Calculated properties

We ran DFT-PBEsol on Ru₄Si₃Ge (R3, #146) (-1.2% [11̄00] uniaxial strain) (remark: doubtful: the gap is so narrow that the bands may be crossed or inverted) and found that its calculated energy gap is 0.14 eV.
Experimentally, unstrained Ti3C2Si (P63/mmc) has a band gap of 0 eV (a metal, no gap). We ran DFT-HSE06 on Ti₃C₂Si MAX phase (+1.5% [112̄0]/[0001] shear strain) and found that its calculated energy gap is 0.00 eV.
When Ba2ScBiZr2O9 (Cmmm) is calculated with DFT (LDA), the conduction-band effective mass is 0.68 m₀.
When Co₃Ru₂Cu₂ (C2/m, #12) (lattice parameters set to Co₃Ni₂Cu₂ values) is calculated with DFT-r2SCAN, the DOS near EF (about ±0.2 eV) is 0.876 states/eV per atom, the spin polarisation in the vicinity of the Fermi level is -18.14 % and the maximum local spin moment is 1.813 μ_B.
We ran rev-vdW-DF2 on CrFBr₂ (Immm, #71) (remark: doubtful) and found that its conduction-band effective mass is 1.15 m₀.
When YSc₃In₂N₆ (Amm2, #38) is calculated with AM05, the calculated lowest direct band-gap energy E_dir is 0.835 eV.
When Ag₃TaSSe₃ (R3m, #160) is calculated with DFT-r2SCAN, the conduction-band effective mass is 0.53 m₀.
When SiSb₄Se₇ (P3̄m1, #164) is calculated with DFT (LDA) (remark: doubtful: it includes the strain energy of another functional's geometry), the ΔEf is -0.19 eV per atom.
When CoPd₄Sn₅ (P4/mmm, #123) is calculated with MS-B86bl (remark: doubtful: it includes the strain energy of another functional's geometry), the ΔEf is -0.28 eV per atom.
We ran PET-OMAD-S+D3(BJ) (machine-learned potential) on CdZn₃Te₄ (I4̄2m, #121) and found that its elastic stiffness c44 is 28.91 GPa, its VRH Poisson's ratio is 0.318, its longitudinal sound velocity vl (polycrystalline) is 3.619 km s⁻¹, its shear sound speed (polycrystalline) is 1.868 km s⁻¹ and its Debye temperature from elastic constants is 204.1 K.
When TaNbTi₄Mo₂ (P4̄m2, #115) is calculated with OFR2 (remark: doubtful: it includes the strain energy of another functional's geometry), the ΔEf is -0.01 eV per atom.
When SrAuAs (P6₃/mmc, #194) is calculated with DFT-PBEsol, the ΔEf is -0.93 eV per atom.
We ran DFT (LDA) on Sn₄Pb₂S₃Te₃ (Pm, #6) (remark: doubtful: the gap is so narrow that the bands may be crossed or inverted) and found that its calculated energy gap is 0.12 eV.
We ran DFT-PBEsol on SnS₂ (P2₁/c, #14) and found that its directionally averaged hole effective mass (harmonic mean) is 0.606 m₀.
When Ba₂Zr₂N₅ (P4/mmm, #123) (lattice parameters set to Ba₂Zr₂O₅ values) is calculated with SevenNet-0 (machine-learned potential), the elastic stiffness c44 is 47.32 GPa, the VRH Poisson's ratio is 0.362, the longitudinal sound velocity vl (polycrystalline) is 5.299 km s⁻¹, the shear sound speed (polycrystalline) is 2.461 km s⁻¹ and the Debye temperature from elastic constants is 321.2 K.
When C₁₄H₁₂N₂S₄ (P1̄, #2) is calculated with r²SCAN+D3(BJ), the cell volume per atom is 10.9 Å³ per atom.